Within GGA-PBEsol, Ta2HfC3 [Immm, No. 71] is found to have a formation enthalpy of -0.82 eV atom⁻¹.
Eu2CdBi2 [Cmc2_1, No. 36] was studied in r²SCAN, where its formation enthalpy equals -0.87 eV atom⁻¹.